r2SCAN+rVV10 predicts that Ta2W3S9Se in R3m, #160 has a unit-cell parameter a of 3.246 angstrom and a c-axis lattice parameter of 92.94 angstrom.
PBEsol+D3(BJ) predicts that the (100) surface of GaB4As5 in Imm2, #44 (slab thickness = 3.5 Å) (remark: doubtful: it includes the strain energy of another functional's geometry) has a surface energy σ of 1.23 J m-2.
vdW-DF-cx predicts that Co2AgCu in R3m, #160 has a DOS within ~0.2 eV of EF of 0.623 states/eV per atom, a Fermi-surface average of vF of 4.539 10⁵ m/s, a spin polarization near the Fermi level of -50.06 % and a largest single-site spin moment (m_max) of 1.667 μ_B.
DFT-LDA predicts that the (010) surface of YRuSi in Pnma, #62 (slab thickness = 8.6 Å) (remark: doubtful: it includes the strain energy of another functional's geometry) has a surface energy σ of 1.92 J m-2.
HSE predicts that the (101) surface of ZrNi2Ge3 in I4/mmm, #139 (slab thickness = 7.7 Å) has a DOS within ~0.2 eV of EF of 0.451 states/eV per atom.
GGA-PBEsol predicts that Mn substituting for Fe in Ba2RuFeO6 in Fm-3m (1 in 4) (remark: not the ground state) has a unit-cell parameter a of 7.917 angstrom, a mean distance between the dopant and its 6 nearest neighbours of 1.947 angstrom and a relative change in volume per atom of -0.774 %.
r²SCAN gives MgHoSn in I4/mmm, #139 an atomic volume of 25.5 Å^3/atom.
r2SCAN+SOC gives LuAg4 in I4/m a DOS within ~0.2 eV of EF of 0.307 states/eV per atom.